Computed values

| Formula | Space group | Method | ΔEf [eV atom⁻¹] | observed |
|---|---|---|---|---|
| cubic CoGeNb | F-43m, cubic | r2SCAN meta-GGA | -0.51 | - |
| Hf2Ag7 | I4/mmm | r2SCAN meta-GGA | -0.02 | - |
| triclinic Br7IPt2 | P1, triclinic | HSE06+D3 | -0.11 | - |
| triclinic H6Si2Te | P-1, triclinic | r²SCAN+D4 | -0.01 | - |
| hexagonal Br2HY | P63/mmc, hexagonal | r²SCAN+rVV10 | -1.76 | - |
| tetragonal Al2Au | I4/mcm, tetragonal | r2SCAN meta-GGA | -0.17 | Al2Au (α): formation enthalpy = -126.4 kJ/mol |
| FeSbTe | P21/c | r2SCAN meta-GGA | 0.02 | - |
| trigonal Cd2P7Si7Te2 | P-3, trigonal | r²SCAN+rVV10 | -0.22 | - |